{"compound": "La2MnScS6", "space_group": "No. 14", "method": "DFT-r2SCAN", "electron effective mass at 5° from c* [m_e]": 0.50, "b-axis electron effective mass [m_e]": 1.3, "electron effective mass along a direction 5° from [100] [m_e]": 1.4}
{"compound": "CaAu3Ga4", "space_group": "P4/mmm", "method": "DFT-r2SCAN", "elastic shear modulus [GPa]": 19.5, "Young's modulus E [GPa]": 54.3, "Poisson's ratio (μ)": 0.39, "theoretical density [g/cm3]": 9.48, "bulk modulus −V(∂P/∂V) [GPa]": 82.2, "elastic anisotropy (universal index)": 0.59}
{"compound": "Y3Ni8Ga", "space_group": "No. 160", "method": "DFT-r2SCAN", "plasma frequency ωp [eV]": 2.58, "r.m.s. Fermi speed [×10⁵ m/s]": 2.19, "λ × ρ0 [×10⁻¹⁶ Ω m²]": 17.0, "minimum plasma frequency [eV]": 2.36, "largest principal plasma frequency [eV]": 2.69, "resistivity–mean free path product along the best axis [×10⁻¹⁶ Ω m²]": 15.9}
{"compound": "Sr2Au4ZnGa3", "space_group": "No. 115", "method": "DFT-r2SCAN", "Sr 4d contribution to N(EF) in states per eV per Sr atom": 0.63, "Au 5d contribution to N(EF) in states per eV per Au atom": 0.11, "Zn 3d contribution to N(EF) in states per eV per Zn atom": 0.008, "Ga 4s contribution to N(EF) in states per eV per Ga atom": 0.066, "Ga 4p contribution to N(EF) in states per eV per Ga atom": 0.70}
{"compound": "NiPd3Pt4", "space_group": "No. 12", "method": "DFT-r2SCAN", "Ni 3d contribution to N(EF) in states per eV per Ni atom": 1.63, "Pd 4d contribution to N(EF) in states per eV per Pd atom": 1.16, "Pt 5d contribution to N(EF) in states per eV per Pt atom": 1.11}
{"compound": "RbCaScBr6", "space_group": "No. 163", "method": "DFT-r2SCAN", "Eg (r2SCAN, no SOC) [eV]": 3.90}
{"compound": "Mn5Cr4O12", "space_group": "No. 2", "method": "r²SCAN+U shifted to the HSE06 gap", "static refractive index n(0)": 2.12, "ε∞": 4.50, "optical constant n at 589 nm": 2.21, "static electronic birefringence": 0.068, "optical anisotropy Δn (589 nm)": 0.077, "energy at which direct absorption first reaches 1 per micrometre [eV]": 2.65}
{"compound": "DyCrTeO6", "space_group": "No. 163", "method": "r²SCAN+U", "largest sphere-integrated spin magnetic moment (4f moments omitted) [μ_B]": 2.42}